{"compound": "reactant complex of the gas-phase protolysis Cu(hfac)(vtms) + H2O2 → Cu(vtms)(OOH) + Hhfac", "system": "singlet; Hhfac: hexafluoroacetylacetone (enol), hfac: hexafluoroacetylacetonate, vtms: vinyltrimethylsilane, SiC5H12", "method": "ωB97X-D3(BJ)", "S − ΣS(free reactants) at 298 K, 1 bar [J/(mol K)]": -153.6, "q_Hirshfeld (first reactant fragment) [e]": -0.01}
{"compound": "GaAs", "space_group": "F-43m", "system": "substitutional Te on the As site at a perfect screw dislocation, Burgers vector 1/2⟨110⟩, line along ⟨110⟩, core structure: glide set, reconstructed with a double period, one defect per 16.0 Å of line", "method": "HSE06 on r2SCAN geometries", "remark": "the same calculation in r2SCAN missed its lab check in Si", "dislocation binding energy for a Fermi level 0.17 eV above the valence band maximum, positive if attractive [eV]": 0.35, "dislocation binding energy for a Fermi level 1.16 eV above the valence band maximum, positive if attractive [eV]": 0.97}